{"formula": "Cu-Ir-Mg compound Cu2IrMg", "sg": "P4/mmm, tetragonal", "xc": "HSE", "formation energy [eV per atom]": -0.12}
{"formula": "aluminum hafnium niobium oxide (AlHfNbO6)", "sg": "P-31c, trigonal", "xc": "r²SCAN", "density [g/cm³]": 6.714, "mean distance to the nearest neighbour [Å]": 1.992, "lattice constant a [Å]": 5.136, "lattice constant c [Å]": 8.539, "mean distance from the Al site to its 6 nearest neighbours [Å]": 1.980}
{"formula": "Mo2RuRh3Si2", "sg": "I4mm", "case": "-2.4% uniaxial strain along [110]", "xc": "vdW-DF2", "density of states within about 0.2 eV of the Fermi level [states/eV per atom]": 0.455}
{"formula": "selenium dioxide (SeO2)", "sg": "P212121, orthorhombic", "xc": "r²SCAN", "remark": "without LO-TO splitting", "highest zone-center phonon frequency [cm⁻¹]": 975}